Pca2₁ Hf0.5Zr0.5O2 with 6.25% Er on cation sites, compensated by vacancies on 1.56% of O sites, (111) epitaxial film, 0% biaxial strain, alloy modeled by one Hf15Zr15Er2O63 SQS by r2SCAN+rVV10 => mean polar displacement of the anions from their fluorite sites 0.271 Å